Crystal & Symmetry & Case & Theory & Remark & ω$_{max}$(Γ) [cm^-1] \\
\hline
Mo$_{2}$RuIr$_{5}$Al$_{4}$ & #139 & - & PET-MAD-S 1.6 (machine-learned potential) & without LO-TO splitting & 389 \\
CoMoN2 & P63/mmc & on the lattice of CdMoN2 & GGA-PBEsol & without LO-TO splitting & 533 \\
Ca2SF2 & P-3m1 & +4.5% shear strain between [0001] and [1-100] & PET-OMat-S (machine-learned potential) & without LO-TO splitting & 321 \\
fluorite-type PtSn$_{2}$ & - & +2% biaxial strain parallel to (111) & r²SCAN & without LO-TO splitting & 143 \\
Pd2Mg3 & P-3m1 & - & MACE-MPA-0 (machine-learned potential) & without LO-TO splitting & 260 \\
Bi$_{3}$Sb$_{2}$Te & #164 & - & PET-OMat-S (machine-learned potential) & doubtful: it relaxed to a cell whose proportions differ from the given one's by over 8%; without LO-TO splitting & 123 \\
Hf2WIn & P4/mmm & - & optB88-vdW & without LO-TO splitting & 164 \\
Sc$_{3}$Se$_{2}$S & #71 & uniaxially strained by -1% along [001] & HSE & without LO-TO splitting & 383 \\
LaScSe2 & R3m & - & HSE & without LO-TO splitting & 240 \\
Na$_{2}$Cu$_{2}$SnTe$_{4}$ & #12 & - & MACE-MPA-0 (machine-learned potential) & without LO-TO splitting & 155 \\
BiSeCl & #186 & at the lattice parameters of BiSeBr & PET-OMAD-S+D3(BJ) (machine-learned potential) & without LO-TO splitting & 209 \\
ordered Mg$_{0.75}$Cd$_{0.25}$O & #47 & - & GGA-PBEsol & without LO-TO splitting & 564 \\